Computed values

Zn₃MgO₄ (Amm2, no. 38), (0 1 0) facet, 11.9 Å thick by SevenNet-0 (machine-learned potential) → surface energy 2.41 J/m²
In₂Al₄Te₃Se₃, 2D form by DFT (PBEsol) (remark: doubtful) → ionization potential 5.35 eV
Pt₂GeSi (Pmc2₁, no. 26), point defect Fe(Pt) (next to 4 Ge, 4 Pt and 2 Si), site fraction 1/16 by r2SCAN meta-GGA → density of states within about 0.4 eV of the Fermi level 0.247 states/eV per atom
WSeTe (P-3m1), sheet, 3 layers by HSE06@PBE → calculated band gap 1.08 eV